Q: What does r2SCAN give for the (101) surface of Cr4Al [I4/m, No. 87]?
A: The surface energy is 2.44 J/m².

Q: What does r2SCAN give for Hf2Rh3In2 [R-3m, No. 166]?
A: The volume is 18.6 Å³ per atom.

Q: What does r2SCAN give for Cs2PbO2 [P-1, No. 2]?
A: The volume is 28.9 Å³ per atom.

Task: estimate the r2SCAN result for Ti6C5 [C2/m, No. 12].
Answer: magnetic moment 0.00 μB per atom

Q: What does r²SCAN+U give for LiMnBO3 [P-6, No. 174]?
A: The bulk modulus is 103 GPa.

Task: estimate the r²SCAN+rVV10 result for the (111) surface of NbRhSi [Pnma, No. 62].
Answer: surface energy 3.02 J/m²

Task: estimate the r²SCAN+rVV10 result for K2Pb3(CO3)3F2 [P63/mmc, No. 194].
Answer: magnetic moment 0.00 μB per atom

Task: estimate the r2SCAN result for GdMoC2 [Pnma, No. 62].
Answer: volume 13.3 Å³ per atom